According to PBEsol, the (001) surface of ScNi8P2 (C2/m) (6.7 Å film) has an E_vac − E_F of 4.73 eV.
At the PBEsol level, the (11-20) surface of TiPdGe (P63mc) (4.2 Å film) shows an E_vac − E_F of 4.58 eV.